{"formula": "GaAs", "sg": "F-43m", "case": "P on Ga's site at the As core of the 90° Shockley partial, Burgers vector 1/6⟨112⟩, line along ⟨110⟩, glide plane (111), core structure: glide set, with the double-period reconstruction, one defect per 16.0 Å of line", "xc": "r²SCAN", "distance between phosphorus and its closest atom in the bulk, charge +2 [angstrom]": 2.39, "Löwdin atomic charge on P in the bulk (q = +2) [e]": 0.32}
{"formula": "SiC", "sg": "P63mc", "case": "P on Si's site at the C core of the basal 30° Shockley partial, 4H polytype, Burgers vector 1/3⟨1-100⟩, line along ⟨11-20⟩, glide plane (0001), core structure: glide set, with its core atoms paired along the line, one defect per 12.3 Å of line", "xc": "r²SCAN", "distance between phosphorus and its closest atom in the bulk, charge +1 [angstrom]": 1.82, "Löwdin atomic charge on P in the bulk (q = +1) [e]": 1.30}